r²SCAN+rVV10 gives Ni substituting for Cd (NiCd) in ordered Mg0.75Cd0.25Te (P-43m, no. 215) (chemically ordered alloy) a net atomic charge of Ni from Bader analysis, defect charge state +1 of 0.45 e, a net atomic charge of Ni from Bader analysis, defect charge state 0 of 0.52 e and a net atomic charge of Ni from Bader analysis, defect charge state -1 of 0.28 e.
r²SCAN+rVV10 gives a top Ni atom (originally bonded to 5 O) carrying 2 Cl and 1 py (the surface has 2 H on its O atoms; py = pyridine) on NiO(100) at zero adsorbate coverage (1.38 nm² supercell) an atomic charge of Ni from Bader analysis of 1.17 e, a total Bader charge on the ligands of -1.22 e, a Ni atom outward displacement of 1.31 angstrom, a shortest Ni-surface bond distance, d_min of 2.04 angstrom and a number of remaining Ni–surface bonds of 2.
r²SCAN gives Ni substituting for Ga (NiGa) in CuAu-I Ga0.5Al0.5As (chemically ordered alloy) a net atomic charge of Ni from Bader analysis, defect charge state 0 of 0.39 e, a net atomic charge of Ni from Bader analysis, defect charge state -1 of 0.39 e and a net atomic charge of Ni from Bader analysis, defect charge state -2 of 0.21 e.